Computed values

## the aqueous cleavage of the Ge-Si bond of Ge(SiH3)(OH)F-SiH3 (a cluster model of SiGe) by F⁻, 3 further explicit waters, etchant at 1 mol/L, associative path
LC-ωPBE-D3(BJ)/SMD//B3LYP-D4 results
remark: this method missed its lab check; no saddle was found, so a constrained structure stands in for it
activation free energy from the separated reactants to the first transition state (Ge–F bond formation) at 25 °C: 44.2 kJ mol⁻¹

## the aqueous cleavage of the Ge-Si bond of Ge(OH)F2-SiH3 (a cluster model of SiGe) by F⁻, 3 further explicit waters, etchant at 1 mol/L, associative path
DLPNO-CCSD(T)/CBS//B3LYP-D4 plus ωB97M-V/SMD solvation results
remark: this method missed its lab check; no saddle was found, so a constrained structure stands in for it
activation free energy from the separated reactants to the first transition state (Ge–F bond formation) at 25 °C: 25.9 kJ mol⁻¹

## attack of H2O2 on the oxidized tin nitride surface model Sn(OH)3-NHSn(OH)3 in water that cleaves Sn–N and leaves O–O intact, 3 further explicit waters, etchant at 1 mol/L, a path on which the metal first binds the new group
ωB97M-V/C-PCM//B3LYP-D4 results
remark: this method missed its lab check; includes the metal's uptake of water; the metal may hold too few waters; forms with a further bridge, which can be much lower, were left out
G(TS1) − G(separated reactants) for Sn–O bond formation with H transfer at 25 °C: -81.1 kJ mol⁻¹
ΔG of the intermediate vs. separated reactants (bond intact, new ligand other than H2O on the metal, 25 °C): -100.9 kJ mol⁻¹
free energy of the second transition state (Sn–N bond breaking and hydrogen transfer) with respect to the isolated reactants at 25 °C: -39.3 kJ mol⁻¹
relative Gibbs energy of the post-reaction complex (25 °C, separated reactants as zero): -115.4 kJ mol⁻¹

## Si–O bond-breaking reaction in the etching of SiO2 by aqueous HF2⁻ with NH4⁺, modeled by the Si(OSiH3)(OH)F-OSiH3 cluster, 3 further explicit waters, etchant at 1 mol/L, its parts already together, associative path
ωB97M-V/SMD//B3LYP-D4 results
remark: this method missed its lab check; in ωB97M-V/SMD it lies below a neighboring minimum, so is no barrier from that side
activation free energy from the separated reactants to the first transition state (Si–F bond formation) at 25 °C: 27.8 kJ mol⁻¹

## Si-Si bond oxidation of SiF3-Si(SiH3)2GeH3 (SiGe cluster model) by HO2⁻ in aqueous solution, 3 further explicit waters, etchant at 1 mol/L, multistep oxidation
PBE0-D3(BJ)/SMD//B3LYP-D4 results
remark: this method missed its lab check; no saddle was found, so a constrained structure stands in for it
activation free energy from the separated reactants to the first transition state (Si–O bond formation) at 25 °C: 30.5 kJ mol⁻¹

## the aqueous cleavage of the Si-O bond of Si(OH)3-OSi(OH)3 (a cluster model of SiO2) by H3PO4 with H3O⁺, 3 further explicit waters, etchant at 1 mol/L, its parts already together, associative path
LC-ωPBE-D3(BJ)/SMD//B3LYP-D4 results
remark: this method missed its lab check
G(TS1) − G(separated reactants) for Si–O bond formation with H transfer at 25 °C: 68.6 kJ mol⁻¹
ΔG of the adduct intermediate with respect to the separate reactants at 25 °C: 36.8 kJ mol⁻¹
Gibbs free energy ΔG at 25 °C of the second transition state, involving cleavage of the Si–O bond and 2 hydrogen transfers, referenced to infinitely separated reactants: 66.9 kJ mol⁻¹
relative Gibbs energy of the post-reaction complex (25 °C, separated reactants as zero): 36.0 kJ mol⁻¹

## the aqueous oxidation of the Cd-Te bond of Cd(OH)(H2O)2-TeH (a cluster model of CdTe) by Br2, 3 further explicit waters, etchant at 1 mol/L, multistep oxidation
LC-ωPBE-D3(BJ)/SMD//B3LYP-D4 results
remark: this method missed its lab check; no saddle was found, so a constrained structure stands in for it; a structure keeps a stray imaginary mode; includes the metal's uptake of water; the metal may hold too few waters
activation free energy from the separated reactants to the first transition state (Te–Br bond formation) at 25 °C: 5.9 kJ mol⁻¹
G(TS3, Te-Br forming) − G(separated reactants) at 25 °C: -126.0 kJ mol⁻¹

## H3PO4-facilitated splitting of the Si–N linkage of SiF3-NHSiF3 (a molecular model of silicon nitride) by water in aqueous media, 3 further explicit waters, etchant at 1 mol/L, associative path
ωB97M-V/SMD//B3LYP-D4 results
remark: this method missed its lab check; no saddle was found, so a constrained structure stands in for it
activation free energy from the separated reactants to the first transition state (Si–O bond formation) at 25 °C: 28.1 kJ mol⁻¹

## HF2⁻-mediated Si–N bond breaking in the SiF3-N(SiH3)2 cluster model of silicon nitride in water, 6 further explicit waters, etchant at 1 mol/L, associative path
r2SCAN-D4/SMD//B3LYP-D4 results
remark: this method missed its lab check; no saddle was found, so a constrained structure stands in for it
activation free energy from the separated reactants to the first transition state (Si–F bond formation) at 25 °C: 39.2 kJ mol⁻¹

## the aqueous cleavage of the Hf-O bond of Hf(OH)3-OHf(OH)3 (a cluster model of HfO2) by NH2OH (by its O), 3 further explicit waters, etchant at 1 mol/L, a path on which the metal first binds the new group
ωB97M-V/SMD//B3LYP-D4 results
remark: this method missed its lab check; includes the metal's uptake of water; the metal may hold too few waters; forms with a further bridge, which can be much lower, were left out
activation free energy from the separated reactants to the first transition state (Hf–O bond formation) at 25 °C: -69.3 kJ mol⁻¹
ΔG of the intermediate vs. separated reactants (bond intact, new ligand other than H2O on the metal, 25 °C): -120.6 kJ mol⁻¹
ΔG of TS2 vs. separated reactants (Hf–O cleavage, 25 °C): -64.0 kJ mol⁻¹
relative Gibbs energy of the post-reaction complex (25 °C, separated reactants as zero): -85.3 kJ mol⁻¹

## acid hydrolysis of the Ge–O bond in Ge(OH)3-OSiH3 (a cluster model of SiGe oxide) with aqueous H3O⁺, 1 further explicit water, etchant at 1 mol/L, associative path
ωB97M-V/C-PCM//B3LYP-D4 results
remark: this method missed its lab check; in ωB97M-V/SMD it lies below a neighboring minimum, so is no barrier from that side; with so few waters the separated reactants lie too high, so the etchant seems too reactive
G(TS1) − G(separated reactants) for Ge–O bond formation with H transfer at 25 °C: 47.9 kJ mol⁻¹
relative Gibbs energy of TS2 (hydrogen transfer, 25 °C, separated reactants as zero): 41.4 kJ mol⁻¹

## the aqueous cleavage of the In-As bond of InCl2(H2O)-AsH2 (a cluster model of InAs) by acid hydrolysis with H3O⁺, 3 further explicit waters, etchant at 1 mol/L, hydrolysis
r2SCAN-D4/SMD//B3LYP-D4 results
remark: this method missed its lab check; includes the metal's uptake of water; the metal may hold too few waters
TS1 free energy relative to the separate reactants at 25 °C (2 H transfers): 60.9 kJ mol⁻¹

## the aqueous cleavage of the Ge-O bond of Ge(OH)-OGeOH (a cluster model of GeO) by water, 3 further explicit waters, in pure water, associative path
ωB97M-V/SMD//B3LYP-D4 results
remark: this method missed its lab check; no saddle was found, so a constrained structure stands in for it
activation free energy from the separated reactants to the first transition state (Ge–O bond formation) at 25 °C: 23.2 kJ mol⁻¹

## the aqueous cleavage of the Ge-Ge bond of GeH(GeH3)2-GeH3 (a cluster model of germanium) by F⁻ with NH4⁺, 3 further explicit waters, etchant at 1 mol/L, its parts already together, direct path with no adduct
r2SCAN-D4/SMD//B3LYP-D4 results
remark: this method missed its lab check; no saddle was found, so a constrained structure stands in for it; in ωB97M-V/SMD it lies below a neighboring minimum, so is no barrier from that side
Gibbs energy at 25 °C of transition state 1 (Ge–F formation with Ge–Ge scission) with respect to the infinitely separated reactants: 149.0 kJ mol⁻¹

## Ga–N bond cleavage in GaCl2(H2O)-NH2 (a cluster model of GaN) by HCl in aqueous solution, 3 further explicit waters, etchant at 1 mol/L, its parts already together, a path on which the metal first binds the new group
PBE0-D3(BJ)/SMD//B3LYP-D4 results
remark: this method missed its lab check; includes the metal's uptake of water; the metal may hold too few waters
activation free energy from the separated reactants to the first transition state (Ga–Cl bond formation) at 25 °C: 20.3 kJ mol⁻¹
free energy of the second transition state (Ga–N bond breaking and hydrogen transfer) with respect to the isolated reactants at 25 °C: 31.3 kJ mol⁻¹

## hydrolysis of the In–Sb bond in the InSb cluster model In(OH)2(H2O)-SbH2 by H2O in aqueous solution, 3 further explicit waters, in pure water, hydrolysis
ωB97M-V/SMD//B3LYP-D4 results
remark: this method missed its lab check; includes the metal's uptake of water; the metal may hold too few waters
Gibbs energy of the first transition state relative to the separated reactants (2 In-O bonds form and In-Sb breaks, 25 °C): 106.5 kJ/mol
Int free energy relative to the separate reactants at 25 °C (bond broken, no new non-water group on the metal): 91.0 kJ mol⁻¹
relative Gibbs energy of TS2 (hydrogen transfer, 25 °C, separated reactants as zero): 114.1 kJ mol⁻¹
relative Gibbs energy of the post-reaction complex (25 °C, separated reactants as zero): 53.0 kJ mol⁻¹

## aqueous oxidation of the Si-Ge bond of Si(OH)2-Ge on an edge of a ten-atom cage cut from silicon and capped with H, as on a (100) face, with Si elsewhere (a cluster model of SiGe) by H2O2, 3 further explicit waters, etchant at 1 mol/L, multistep oxidation
r2SCAN-D4/SMD//B3LYP-D4 results
remark: this method missed its lab check; in ωB97M-V/SMD it lies below a neighboring minimum, so is no barrier from that side
G(TS1) − G(separated reactants) for Si–O bond formation with H transfer at 25 °C: 42.0 kJ mol⁻¹

## the aqueous cleavage of the Si-H bond of Si(OH)3-H by water (helped by H3PO4), 3 further explicit waters, etchant at 1 mol/L, associative path
ωB97M-V/C-PCM//B3LYP-D4 results
remark: this method missed its lab check; in ωB97M-V/SMD it lies below a neighboring minimum, so is no barrier from that side
activation free energy from the separated reactants to the first transition state (Si–O bond formation) at 25 °C: 55.9 kJ mol⁻¹

## the aqueous cleavage of the Si-H bond of SiF3-H by NH2O⁻, 3 further explicit waters, etchant at 1 mol/L, associative path
PBE0-D3(BJ)/SMD//B3LYP-D4 results
remark: this method missed its lab check; no saddle was found, so a constrained structure stands in for it
activation free energy from the separated reactants to the first transition state (Si–O bond formation) at 25 °C: 40.4 kJ mol⁻¹

## aqueous cleavage of the Si-O bond of Si((CH2)3NH2)(OH)2-OSiH3 (a cluster model of a low-k film or a silane's monolayer) by water (helped by H3PO4), 3 further explicit waters, etchant at 1 mol/L, associative path
LC-ωPBE-D3(BJ)/SMD//B3LYP-D4 results
remark: this method missed its lab check; in ωB97M-V/SMD it lies below a neighboring minimum, so is no barrier from that side
G(TS1) − G(separated reactants) for Si–O bond formation with H transfer at 25 °C: 30.8 kJ mol⁻¹

## Si–Ge bond oxidation reaction between Si(GeH3)2(OH)-GeH3 (cluster representation of SiGe) and the aqueous H2O2/HCl system, 3 further explicit waters, etchant at 1 mol/L, its parts already together, multistep oxidation
ωB97M-V/C-PCM//B3LYP-D4 results
remark: this method missed its lab check; in ωB97M-V/SMD it lies below a neighboring minimum, so is no barrier from that side
G(TS1) − G(separated reactants) for Si–O bond formation with H transfer at 25 °C: 50.9 kJ mol⁻¹

## the aqueous oxidation of the Si-Si bond of SiF3-SiH3 (a cluster model of silicon) by ClO⁻, 3 further explicit waters, etchant at 1 mol/L, multistep oxidation
r2SCAN-D4/SMD//B3LYP-D4 results
remark: this method missed its lab check; no saddle was found, so a constrained structure stands in for it
G(TS1) − G(separated reactants) for Si–O bond formation with H transfer at 25 °C: 36.5 kJ mol⁻¹

## aqueous-phase H2O2 oxidation of the Si-H bond in SiH2(OH)-H, 3 further explicit waters, etchant at 1 mol/L, multistep oxidation
ωB97M-V/C-PCM//B3LYP-D4 results
remark: this method missed its lab check; in ωB97M-V/SMD it lies below a neighboring minimum, so is no barrier from that side
G(TS1) − ΣG(isolated reactants) at 25 °C (Si–O bond formation and 2 H transfers): 80.4 kJ mol⁻¹

## aqueous Si(NH2)3-NHBH2 + HF2⁻ reaction (Si–N cleavage, SiBN cluster model), 3 further explicit waters, etchant at 1 mol/L, associative path
ωB97M-V/C-PCM//B3LYP-D4 results
remark: this method missed its lab check
G(TS1) − G(separated reactants) for Si–F bond formation with H transfer at 25 °C: 59.2 kJ mol⁻¹
ΔG of the adduct intermediate with respect to the separate reactants at 25 °C: 57.1 kJ mol⁻¹
free energy of the second transition state (Si–N bond breaking and hydrogen transfer) with respect to the isolated reactants at 25 °C: 76.2 kJ mol⁻¹